Simulation summary

[SCAN+rVV10] CaMgPd2Si2 (space group P-3m1): electronic density of states near the Fermi level (within about 0.2 eV) = 0.378 states/eV per atom
[SG4] Sr2Rh4CuSb3 (space group P-4m2): electronic density of states near the Fermi level (within about 0.2 eV) = 0.622 states/eV per atom
[r²SCAN] LaPtAlO6 (space group P312), -2% biaxial strain in the (10-10) plane: electronic density of states near the Fermi level (within about 0.2 eV) = 0.870 states/eV per atom, strain energy = 7.205 meV/atom, avg. in-plane stress (+ = tension) = -4.343 GPa
[LAK] WC-type ZrTe, -2.4% uniaxial strain along [11-20]: electronic density of states near the Fermi level (within about 0.2 eV) = 0.126 states/eV per atom